Relaxed structures from a DFT study of a Ga vacancy near the interface of SiO2 on GaN(1-100)

They can include metastable forms and reference structures, such as a clean host or a free molecule. Learned potentials proposed many of the starting structures, and made any amorphous part.

A periodic cell (Ga79H4N80O70Si35, charge -2, net moment 1 μB), relaxed in r2SCAN:
268
Lattice="12.7344 0 0 0 10.3688 0 -0.7418 0.9081 25.2844" pbc="T T T"
Ga 8.807 2.658 0.216
N 10.9 4.987 0.344
N 7.888 4.527 0.59
N 4.61 4.783 0.615
Ga 1.381 8.029 0.623
Ga 10.924 7.976 0.614
N 10.805 9.94 0.603
N 1.434 10.003 0.611
Ga 1.353 2.777 0.691
N 1.412 4.735 0.662
Ga 7.729 7.957 0.718
Ga 4.633 2.821 0.769
Ga 4.566 8.001 0.818
N 7.647 9.893 0.926
N 4.596 9.956 0.852
Ga 12.444 5.392 1.404
Ga 12.458 0.293 1.479
Ga 9.42 5.377 1.499
Ga 6.273 5.265 1.603
Ga 2.985 5.433 1.58
N 9.347 7.343 1.644
N 12.537 7.385 1.569
Ga 2.96 0.27 1.692
N 12.631 2.136 1.669
N 2.99 2.214 1.671
N 6.166 7.252 1.691
N 2.923 7.379 1.67
Ga 9.3 0.146 1.755
Ga 6.147 0.273 1.837
N 9.238 2.005 1.88
N 5.998 2.142 1.882
N 12.505 4.784 3.337
Ga 12.491 2.812 3.388
N 2.978 4.782 3.433
N 9.356 4.772 3.406
Ga 12.517 7.997 3.399
N 12.496 9.95 3.386
Ga 2.963 2.818 3.484
Ga 9.33 2.821 3.513
N 6.176 4.759 3.487
Ga 9.349 7.945 3.474
Ga 2.936 8.003 3.488
Ga 6.162 7.953 3.5
N 2.947 9.96 3.509
Ga 6.168 2.811 3.588
N 6.141 9.903 3.619
N 9.337 9.881 3.573
Ga 1.323 0.249 4.347
Ga 1.345 5.409 4.307
Ga 10.952 5.398 4.324
Ga 4.535 0.23 4.439
Ga 7.757 0.212 4.449
Ga 10.946 0.225 4.37
N 1.358 2.199 4.411
N 10.94 2.179 4.427
Ga 4.561 5.412 4.367
Ga 7.781 5.396 4.372
N 7.757 7.335 4.436
N 10.959 7.345 4.401
N 1.349 7.363 4.407
N 4.536 7.359 4.424
N 4.529 2.181 4.48
N 7.755 2.166 4.504
Ga 1.361 2.829 6.213
Ga 10.932 2.821 6.227
N 1.362 4.787 6.193
N 4.561 4.785 6.237
N 7.761 4.775 6.243
N 10.934 4.778 6.208
Ga 1.363 8.011 6.226
Ga 4.542 8.005 6.247
Ga 7.752 7.999 6.247
Ga 10.952 8.004 6.217
N 1.358 9.965 6.215
N 10.941 9.957 6.237
Ga 4.545 2.829 6.268
Ga 7.753 2.821 6.286
N 7.747 9.947 6.295
N 4.537 9.954 6.279
Ga 2.949 5.427 7.117
Ga 6.162 5.42 7.138
Ga 9.356 5.416 7.141
Ga 12.516 5.422 7.13
Ga 2.938 10.604 7.145
Ga 12.52 10.602 7.145
N 2.945 2.189 7.167
N 6.148 2.187 7.192
N 9.351 2.186 7.205
N 12.513 2.188 7.168
N -0.202 7.374 7.207
N 2.946 7.379 7.201
N 6.14 7.369 7.175
N 9.362 7.367 7.162
Ga 6.139 10.599 7.155
Ga 9.354 10.6 7.15
Ga -0.231 2.836 8.974
Ga 2.953 2.837 8.966
Ga 6.156 2.84 8.997
Ga 9.338 2.834 9.02
N -0.224 4.793 8.995
N 2.951 4.796 8.972
N 6.166 4.793 9.001
N 9.349 4.785 9.005
Ga -0.186 8.017 9.041
Ga 2.95 8.024 9.04
Ga 6.137 8.015 8.995
Ga 9.365 8.016 8.976
N -0.212 9.965 8.996
N 2.948 9.969 8.993
N 6.136 9.964 8.995
N 9.345 9.971 9.001
N 1.361 2.18 9.87
N 4.556 2.186 9.88
Ga 4.552 5.442 9.867
Ga 7.765 5.408 9.93
Ga 10.927 5.415 9.941
Ga 1.366 5.456 9.898
N 7.759 7.36 9.865
Ga 1.372 10.584 9.925
Ga 4.541 10.595 9.901
Ga 7.73 10.626 9.869
Ga 10.939 10.612 9.902
N 7.734 2.214 9.967
N 10.928 2.202 9.953
N 4.542 7.392 9.983
N 10.949 7.369 9.952
N 1.396 7.401 10.08
Ga 1.368 2.876 11.636
Ga 7.769 8.041 11.639
Ga 4.543 2.852 11.664
N 1.356 4.84 11.719
N 4.555 4.81 11.682
N 4.524 9.965 11.733
N 7.715 9.986 11.678
N 10.942 9.96 11.728
Ga 7.708 2.84 11.815
Ga 10.933 2.855 11.776
N 7.784 4.783 11.808
N 10.903 4.803 11.807
Ga 4.57 8.03 11.834
Ga 10.952 8.012 11.761
N 1.379 9.94 11.759
Ga 1.404 8.018 11.995
N 2.941 2.233 12.526
N -0.173 2.155 12.621
Ga 6.141 5.385 12.649
N 6.246 7.343 12.613
Ga 9.319 10.591 12.589
N 6.082 2.148 12.731
N 9.332 2.155 12.653
Ga -0.218 5.378 12.746
Ga 2.977 5.419 12.652
N 9.318 7.432 12.652
Ga -0.208 10.554 12.686
Ga 2.952 10.619 12.716
Ga 6.127 10.553 12.662
Ga 9.343 5.45 12.812
N -0.248 7.333 12.905
N 3.099 7.377 13.107
H 9.363 2.423 13.639
Si 0.024 2.772 14.247
Si 2.883 2.868 14.164
O 5.975 4.421 14.188
O 2.876 4.455 14.159
O 6.094 9.55 14.195
O 9.159 9.787 14.193
H 2.87 10.294 14.195
Si 5.746 2.848 14.33
O -0.185 4.356 14.257
Si 6.372 7.977 14.255
Si 9.218 8.191 14.255
O -0.231 9.632 14.272
Si 12.151 8.089 14.505
O 9.503 5.078 14.599
O 1.495 2.305 14.786
O 4.262 2.362 14.83
Si 3.631 7.496 14.876
O 7.829 7.611 14.894
O 10.607 7.772 14.946
O 5.211 7.093 14.955
O 11.62 1.961 15.063
O 6.668 2.172 15.437
O 0.177 7.392 15.74
O 3.681 8.931 15.678
O 2.847 6.461 15.833
Si 9.383 4.768 16.175
O 7.918 4.175 16.48
Si 11.377 2.341 16.614
O 10.427 3.621 16.641
Si 7.29 2.744 16.809
O 8.298 1.547 17.117
O 0.079 2.721 17.236
O 9.581 5.946 17.265
Si 3.904 9.179 17.284
Si 0.113 7.611 17.358
O 10.792 1.092 17.454
Si 2.794 6.427 17.464
O 0.43 9.188 17.543
O 2.812 10.319 17.658
O 1.252 6.6 17.924
O 3.641 7.719 17.954
O 5.295 9.639 17.996
O 6.325 2.992 18.06
O 3.439 5.105 18.122
Si 9.365 1.152 18.228
O 11.49 7.338 18.159
Si 1.453 9.998 18.483
Si 10.13 6.603 18.639
Si 0.461 2.518 18.794
O 8.969 10.11 18.819
O 0.823 0.974 19.072
O 1.694 3.455 19.09
O 8.989 7.604 19.184
O 9.409 2.338 19.333
Si 3.138 4.049 19.328
O 4.198 2.846 19.391
Si 5.782 2.585 19.52
O 1.845 8.98 19.648
Si 5.618 9.871 19.602
O 11.972 3.006 19.7
O 6.07 1.036 19.811
O 10.481 5.652 19.915
Si 8.541 8.982 19.883
O 6.916 8.991 20.053
Si 10.631 2.465 20.41
O 4.275 9.631 20.501
O 6.46 3.417 20.73
O 10.948 0.943 20.82
O 3.136 4.735 20.773
Si 2.907 8.786 20.842
O 3.411 7.274 20.919
O 8.22 5.343 21.099
O 5.522 5.786 21.248
Si 9.828 5.158 21.339
O 9.363 9.25 21.258
O 10.185 3.57 21.492
Si 6.77 4.781 21.545
Si 3.922 5.899 21.54
O 11.96 9.042 21.829
Si 10.676 10.056 21.821
O 1.99 9.117 22.112
O 10.398 5.916 22.665
Si 0.527 9.283 22.813
O 3.476 5.777 23.093
O 0.276 10.865 23.127
O 6.844 4.639 23.158
O 10.466 10.83 23.211
O 8.277 6.697 23.782
O 8.079 10.936 23.839
O 5.336 10.962 23.891
O 2.575 11.148 23.858
Si 9.888 6.648 24.073
O 5.639 6.741 24.077
Si 6.979 5.882 24.212
O 10.341 8.189 24.202
O 0.533 8.402 24.157
Si 9.545 1.17 24.305
Si 1.064 1.256 24.293
O 0.781 2.822 24.366
O 9.447 2.763 24.447
Si 4.058 6.574 24.375
Si 3.963 1.226 24.52
O 3.949 2.821 24.502
O 3.5 8.058 24.516
H 6.995 8.632 24.502
Si 6.745 1.082 24.581
O 6.683 2.656 24.743
H 0.703 5.972 24.979

A periodic cell (Ga79H4N80O70Si35, charge -2, net moment 1 μB), relaxed in r2SCAN:
268
Lattice="12.7344 0 0 0 10.3688 0 -0.7418 0.9081 25.2844" pbc="T T T"
N 10.991 4.682 0.484
Ga 10.87 7.893 0.608
Ga 1.399 8.05 0.608
N 10.865 9.859 0.642
N 1.497 10.023 0.589
Ga 10.959 2.717 0.661
Ga 1.451 2.785 0.694
N 1.435 4.743 0.683
N 4.582 4.819 0.71
Ga 4.649 8.028 0.746
Ga 7.752 8.05 0.66
N 4.664 9.997 0.783
Ga 4.641 2.873 0.905
N 7.748 4.551 0.888
N 7.729 10.072 0.85
Ga 12.529 0.242 1.483
Ga 12.518 5.407 1.48
N 12.536 7.369 1.537
N 12.607 2.175 1.602
Ga 9.351 5.318 1.579
Ga 3.001 5.469 1.6
N 2.972 7.419 1.601
Ga 3.038 0.278 1.677
Ga 9.362 0.273 1.734
N 2.975 2.215 1.716
Ga 6.228 5.385 1.7
N 9.328 7.306 1.653
N 6.21 7.366 1.714
Ga 6.187 0.33 1.833
N 9.618 2.103 1.783
N 6.011 2.167 1.914
Ga 12.527 2.808 3.419
N 12.535 4.782 3.371
Ga 12.532 8.006 3.389
N 12.545 9.964 3.372
Ga 2.996 2.84 3.515
Ga 9.375 2.812 3.457
N 2.989 4.809 3.456
N 9.383 4.775 3.477
Ga 2.979 8.023 3.455
Ga 6.191 7.999 3.523
Ga 9.358 7.968 3.464
N 9.361 9.912 3.54
N 2.995 9.974 3.493
Ga 6.19 2.846 3.583
N 6.168 4.805 3.565
N 6.178 9.935 3.614
Ga 1.375 0.25 4.348
Ga 1.373 5.426 4.337
Ga 7.79 0.234 4.443
Ga 10.97 0.244 4.357
Ga 4.576 0.266 4.436
N 1.378 2.202 4.407
N 10.989 2.189 4.449
Ga 4.566 5.438 4.414
Ga 7.796 5.416 4.406
Ga 10.973 5.412 4.356
N 1.378 7.384 4.379
N 4.553 7.386 4.425
N 10.982 7.365 4.393
N 4.548 2.209 4.509
N 7.807 2.185 4.469
N 7.784 7.36 4.452
Ga 1.377 2.839 6.22
Ga 10.963 2.835 6.238
N 1.38 4.799 6.21
N 10.964 4.793 6.231
Ga 1.388 8.024 6.217
Ga 4.56 8.027 6.249
Ga 10.975 8.018 6.218
N 1.385 9.977 6.21
N 10.97 9.968 6.226
Ga 4.566 2.85 6.286
Ga 7.792 2.834 6.263
N 4.569 4.805 6.274
N 7.784 4.789 6.268
Ga 7.777 8.019 6.257
N 4.562 9.974 6.276
N 7.777 9.968 6.292
Ga 2.962 5.444 7.141
Ga 6.183 5.436 7.15
Ga -0.19 10.614 7.144
Ga 2.963 10.619 7.146
Ga 9.384 10.614 7.147
N -0.193 2.199 7.186
N 2.957 2.202 7.17
N 6.184 2.204 7.179
N 9.381 2.199 7.203
Ga -0.196 5.436 7.154
Ga 9.381 5.429 7.156
N -0.175 7.389 7.206
N 2.962 7.396 7.202
N 6.16 7.387 7.175
N 9.39 7.382 7.168
Ga 6.166 10.618 7.15
Ga -0.207 2.847 8.991
Ga 2.964 2.85 8.967
Ga 9.366 2.845 9.018
Ga 6.183 2.852 8.984
N -0.204 4.805 9.016
N 2.961 4.809 8.989
N 6.183 4.805 9.006
N 9.375 4.796 9.016
Ga -0.165 8.029 9.046
Ga 2.964 8.038 9.044
Ga 6.154 8.03 8.996
Ga 9.389 8.029 8.981
N -0.191 9.976 8.997
N 2.963 9.981 8.993
N 6.157 9.978 8.991
N 9.372 9.982 8.998
N 1.383 2.191 9.887
N 4.574 2.197 9.857
N 7.761 2.22 9.947
Ga 7.785 5.421 9.926
Ga 1.383 5.468 9.921
Ga 4.569 5.456 9.868
N 7.778 7.373 9.863
Ga 1.391 10.595 9.933
Ga 4.559 10.607 9.895
Ga 7.754 10.634 9.864
Ga 10.961 10.623 9.907
N 10.952 2.214 9.967
Ga 10.945 5.425 9.962
N 4.558 7.405 9.981
N 10.97 7.379 9.962
N 1.413 7.413 10.091
Ga 4.555 2.867 11.636
Ga 7.782 8.046 11.64
Ga 1.393 2.886 11.654
N 1.373 4.849 11.743
N 4.569 4.824 11.679
N 4.535 9.971 11.724
N 7.735 9.99 11.674
N 10.958 9.969 11.733
Ga 7.734 2.849 11.786
Ga 10.957 2.863 11.796
N 7.8 4.791 11.792
N 10.919 4.811 11.832
Ga 4.578 8.038 11.836
Ga 10.965 8.02 11.774
N 1.393 9.951 11.768
Ga 1.418 8.029 12.011
N 2.973 2.245 12.534
N -0.142 2.167 12.644
Ga 6.16 5.392 12.637
N 6.254 7.349 12.612
Ga 6.142 10.559 12.644
Ga 9.333 10.598 12.594
N 6.094 2.156 12.653
N 9.346 2.163 12.651
Ga 2.999 5.428 12.665
N 9.326 7.431 12.658
Ga -0.194 10.567 12.695
Ga 2.972 10.631 12.717
Ga -0.202 5.386 12.769
Ga 9.341 5.446 12.821
N -0.235 7.342 12.924
N 3.104 7.386 13.115
H 9.346 2.439 13.635
Si 2.953 2.876 14.177
O 6.025 4.416 14.169
O 2.954 4.463 14.174
O 6.091 9.557 14.181
O 9.174 9.789 14.196
H 2.893 10.308 14.197
Si 0.077 2.781 14.272
Si 5.814 2.837 14.255
O -0.158 4.364 14.283
Si 6.368 7.984 14.254
Si 9.218 8.193 14.259
O -0.243 9.646 14.279
Si 12.146 8.103 14.52
O 9.382 5.014 14.603
O 1.558 2.334 14.809
O 4.349 2.356 14.815
Si 3.624 7.5 14.892
O 7.825 7.623 14.897
O 10.603 7.756 14.948
O 5.205 7.1 14.957
O 11.7 1.944 15.091
O 6.863 2.114 15.216
O 3.674 8.939 15.685
O 0.165 7.447 15.78
O 2.821 6.48 15.852
Si 9.302 4.696 16.179
Si 11.373 2.324 16.622
O 10.366 3.552 16.592
O 7.867 4.075 16.589
Si 7.247 2.603 16.706
O 8.224 1.419 17.137
O 9.549 5.882 17.242
O 0.022 2.77 17.315
Si 3.862 9.194 17.293
O 10.774 1.061 17.423
Si 0.052 7.643 17.399
Si 2.739 6.452 17.487
O 0.336 9.22 17.636
O 2.746 10.317 17.645
O 6.01 2.7 17.709
O 1.202 6.644 17.954
O 3.599 7.738 17.971
O 5.247 9.669 18.004
Si 9.351 1.074 18.202
O 3.345 5.12 18.154
O 11.415 7.318 18.16
Si 1.411 10.031 18.52
Si 10.064 6.548 18.621
O 9.066 10.009 18.802
Si 0.387 2.556 18.877
O 0.825 1.026 19.112
O 8.875 7.518 19.122
O 1.539 3.578 19.233
O 9.354 2.236 19.325
Si 5.621 2.578 19.271
O 4.019 2.779 19.257
Si 3.047 4.055 19.354
Si 5.591 9.908 19.605
O 1.822 9.039 19.698
O 5.975 1.097 19.806
O 11.866 2.93 19.79
Si 8.526 8.91 19.841
O 10.413 5.612 19.91
O 6.916 9.057 20.029
O 6.38 3.679 20.157
Si 10.504 2.407 20.464
O 4.287 9.585 20.532
O 3.216 4.665 20.82
O 3.293 7.224 20.872
Si 2.902 8.769 20.857
O 10.797 0.93 21.018
O 8.136 5.423 21.108
O 9.384 9.081 21.213
Si 9.721 5.135 21.326
O 5.5 5.898 21.259
Si 6.669 4.758 21.351
O 9.991 3.533 21.484
Si 3.905 5.912 21.556
O 12.02 9.012 21.776
Si 10.651 9.904 21.829
O 2.036 9.111 22.168
O 10.373 5.845 22.652
O 6.629 4.065 22.776
Si 0.548 9.288 22.8
O 3.444 5.836 23.107
O 0.311 10.875 23.129
O 10.429 10.358 23.35
O 2.669 0.895 23.806
O 5.517 1.03 23.893
O 8.24 1.099 23.854
O 8.321 5.477 24.015
Si 9.744 6.22 24.143
O 5.757 5.904 24.191
O 0.49 8.41 24.152
Si 9.809 1.107 24.327
Si 1.134 1.291 24.26
Si 6.908 4.697 24.347
O 10.369 2.605 24.393
O 0.835 2.853 24.36
Si 4.243 6.399 24.406
O 9.888 7.804 24.352
Si 4.041 1.393 24.506
O 4.022 7.989 24.473
H 7.007 8.559 24.461
Si 6.898 1.549 24.632
O 3.944 2.984 24.571
O 6.932 3.135 24.927
H 0.724 5.991 25.003

A periodic cell (Ga79H4N80O70Si35, charge -2, net moment 1 μB), relaxed in r2SCAN:
268
Lattice="12.7344 0 0 0 10.3688 0 -0.7418 0.9081 25.2844" pbc="T T T"
N 10.911 4.887 0.455
Ga 1.398 2.811 0.61
N 4.581 4.837 0.624
Ga 10.919 7.884 0.633
Ga 1.378 8.051 0.602
N 1.466 10.035 0.562
N 7.719 4.602 0.708
N 1.403 4.754 0.655
Ga 7.765 8.009 0.693
N 10.834 9.828 0.665
Ga 4.611 2.871 0.79
Ga 4.561 8.065 0.8
N 4.629 10.016 0.821
N 7.705 9.963 0.889
Ga 7.813 2.685 0.975
Ga 12.456 0.249 1.395
Ga 12.444 5.395 1.439
Ga 9.398 5.302 1.53
Ga 6.195 5.413 1.646
Ga 2.965 5.477 1.576
N 9.325 7.29 1.648
N 12.567 7.375 1.584
Ga 9.362 0.229 1.721
Ga 2.975 0.295 1.663
N -0.014 2.109 1.682
N 2.985 2.244 1.668
N 2.926 7.422 1.66
N 6.161 7.361 1.682
Ga 6.173 0.279 1.816
N 9.313 2.079 1.849
N 6.104 2.212 1.831
Ga 12.479 2.837 3.42
N 2.967 4.814 3.432
N 9.342 4.764 3.449
N 12.503 4.788 3.363
Ga 12.524 8.015 3.396
N 12.518 9.971 3.364
Ga 9.358 2.802 3.524
Ga 2.954 2.853 3.48
N 6.149 4.798 3.501
Ga 2.935 8.03 3.482
Ga 6.163 8.001 3.507
Ga 9.347 7.961 3.452
N 2.958 9.988 3.485
Ga 6.152 2.843 3.598
N 6.148 9.95 3.604
N 9.346 9.9 3.552
Ga 1.331 0.256 4.336
Ga 1.341 5.432 4.32
Ga 10.938 5.415 4.335
Ga 7.776 0.236 4.438
Ga 10.958 0.219 4.358
Ga 4.536 0.253 4.431
N 1.354 2.212 4.393
N 10.96 2.174 4.443
Ga 4.544 5.444 4.383
Ga 7.772 5.414 4.382
N 1.355 7.383 4.411
N 4.535 7.392 4.421
N 7.752 7.358 4.433
N 10.961 7.361 4.395
N 4.523 2.205 4.461
N 7.742 2.187 4.508
Ga 1.356 2.84 6.21
Ga 10.934 2.831 6.238
N 1.36 4.797 6.198
N 4.552 4.801 6.243
N 10.933 4.787 6.217
Ga 1.364 8.025 6.23
Ga 4.54 8.024 6.249
Ga 7.752 8.014 6.245
Ga 10.951 8.012 6.215
N 1.362 9.979 6.208
N 10.946 9.964 6.234
Ga 4.544 2.845 6.262
Ga 7.75 2.836 6.288
N 7.753 4.791 6.253
N 4.538 9.974 6.269
N 7.749 9.962 6.287
Ga 2.944 5.439 7.127
Ga 6.156 5.434 7.144
Ga 9.352 5.425 7.146
Ga 12.513 5.431 7.138
Ga 2.939 10.616 7.144
Ga 6.143 10.613 7.15
Ga 9.357 10.607 7.146
Ga 12.523 10.609 7.144
N 2.943 2.201 7.156
N 6.142 2.2 7.19
N 9.35 2.195 7.204
N 12.517 2.196 7.172
N -0.201 7.383 7.208
N 2.946 7.391 7.204
N 6.137 7.384 7.174
N 9.361 7.377 7.162
Ga -0.229 2.841 8.98
Ga 2.952 2.843 8.963
Ga 6.154 2.847 8.996
Ga 9.339 2.839 9.022
N -0.225 4.798 9
N 2.947 4.802 8.977
N 6.161 4.801 9.002
N 9.348 4.79 9.008
Ga -0.187 8.022 9.044
Ga 2.949 8.031 9.045
Ga 6.135 8.023 8.997
Ga 9.365 8.022 8.977
N -0.21 9.97 8.996
N 2.949 9.977 8.991
N 6.136 9.972 8.99
N 9.347 9.977 8.998
N 1.364 2.183 9.872
N 4.554 2.191 9.878
Ga 4.55 5.448 9.871
Ga 7.762 5.413 9.929
Ga 10.925 5.418 9.947
Ga 1.363 5.46 9.906
N 7.758 7.366 9.864
Ga 1.372 10.587 9.93
Ga 4.541 10.6 9.901
Ga 7.731 10.63 9.868
Ga 10.941 10.614 9.904
N 7.733 2.217 9.963
N 10.93 2.205 9.955
N 4.541 7.398 9.986
N 10.948 7.372 9.955
N 1.395 7.405 10.085
Ga 1.372 2.875 11.639
Ga 7.767 8.041 11.64
Ga 4.544 2.854 11.665
N 1.354 4.838 11.726
N 4.554 4.811 11.684
N 4.523 9.966 11.732
N 7.715 9.987 11.677
N 10.943 9.959 11.731
Ga 7.709 2.841 11.812
Ga 10.937 2.854 11.782
N 7.781 4.784 11.802
N 10.902 4.801 11.81
Ga 4.566 8.031 11.84
Ga 10.95 8.01 11.768
N 1.38 9.939 11.764
Ga 1.402 8.017 12.005
N 2.945 2.234 12.531
N -0.166 2.151 12.625
N 6.244 7.343 12.614
Ga 9.319 10.59 12.591
N 6.084 2.148 12.726
N 9.332 2.155 12.653
Ga 2.977 5.42 12.653
Ga 6.141 5.385 12.65
N 9.314 7.428 12.654
Ga -0.208 10.55 12.695
Ga 2.953 10.62 12.72
Ga 6.127 10.553 12.663
Ga -0.221 5.371 12.756
Ga 9.337 5.445 12.809
N -0.25 7.325 12.913
N 3.095 7.373 13.114
H 9.357 2.427 13.638
Si 2.895 2.872 14.169
O 5.987 4.419 14.188
O 2.885 4.459 14.161
O 6.088 9.547 14.194
O 9.158 9.784 14.194
H 2.876 10.295 14.199
Si 0.036 2.761 14.255
Si 5.758 2.846 14.328
O -0.199 4.343 14.266
Si 6.366 7.974 14.257
Si 9.212 8.188 14.257
O -0.229 9.618 14.276
Si 12.145 8.078 14.516
O 9.46 5.04 14.589
O 1.51 2.313 14.799
O 4.274 2.365 14.832
Si 3.625 7.481 14.888
O 7.823 7.609 14.896
O 10.598 7.761 14.947
O 5.207 7.085 14.955
O 11.666 1.908 15.071
O 6.685 2.159 15.425
O 3.674 8.919 15.681
O 0.157 7.38 15.76
O 2.846 6.447 15.852
Si 9.363 4.709 16.161
O 7.895 4.152 16.517
Si 11.365 2.279 16.612
O 10.367 3.515 16.58
Si 7.272 2.711 16.824
O 8.255 1.495 17.145
O 9.653 5.861 17.249
O 0.018 2.723 17.294
Si 3.896 9.169 17.287
O 10.772 1.02 17.424
Si 0.091 7.598 17.381
Si 2.783 6.417 17.486
O 0.403 9.178 17.559
O 2.796 10.303 17.655
O 1.241 6.597 17.939
O 3.638 7.709 17.961
O 5.292 9.636 17.986
O 6.277 2.955 18.052
Si 9.355 1.081 18.217
O 3.406 5.091 18.16
O 11.477 7.312 18.197
Si 1.439 9.989 18.486
Si 10.122 6.537 18.64
Si 0.417 2.502 18.847
O 8.999 10.024 18.795
O 0.816 0.962 19.081
O 1.634 3.467 19.14
O 8.913 7.505 19.089
O 9.408 2.245 19.337
O 4.145 2.799 19.373
Si 3.101 4.021 19.356
Si 5.736 2.567 19.519
Si 5.629 9.85 19.593
O 1.836 8.982 19.655
O 6.051 1.022 19.825
O 11.936 2.914 19.796
Si 8.546 8.882 19.832
O 10.443 5.62 19.951
O 6.928 8.97 20.034
Si 10.572 2.38 20.474
O 4.299 9.568 20.492
O 6.391 3.436 20.715
O 3.147 4.67 20.818
Si 2.913 8.76 20.825
O 3.328 7.22 20.862
O 10.842 0.88 20.965
O 8.174 5.343 21.14
O 5.492 5.831 21.203
O 9.432 9.041 21.18
Si 9.777 5.105 21.368
O 10.07 3.51 21.494
Si 6.707 4.799 21.544
Si 3.899 5.893 21.529
O 12.079 8.976 21.733
Si 10.704 9.863 21.809
O 2.062 9.123 22.127
O 10.368 5.799 22.716
Si 0.578 9.286 22.78
O 3.485 5.819 23.095
O 0.334 10.879 23.074
O 6.698 4.662 23.152
O 10.507 10.312 23.314
O 2.659 11.21 23.818
O 8.276 11.161 23.831
O 8.283 6.567 23.918
O 5.457 11.073 23.874
O 5.648 6.789 24.115
O 0.559 8.428 24.141
Si 1.124 1.285 24.231
Si 9.899 6.481 24.159
Si 9.861 1.053 24.291
O 0.922 2.864 24.319
Si 6.926 5.823 24.266
O 10.408 7.993 24.28
O 10.529 2.462 24.356
Si 4.061 6.624 24.373
Si 6.896 1.192 24.549
Si 4.05 1.29 24.485
O 4.045 2.887 24.522
O 3.507 8.11 24.508
H 7.069 8.703 24.468
O 6.858 2.763 24.687
H 0.674 6.027 24.983
